At the PBEsol level, ordered MgAl1.5Ga0.5S2Se2 (P1, no. 1) shows an average volume per atom of 23.4 A^3/atom. At the r2SCAN level, Zr2Ta6Rh (Immm) shows an average volume per atom of 18.3 A^3/atom.